Calculated properties

formula; space group; functional; total magnetic moment per atom [μ_B/atom]
PtKTe; No. 51; r²SCAN+rVV10; 0.0
Mn4Rb2S5; No. 12; DFT-PBE; 0.0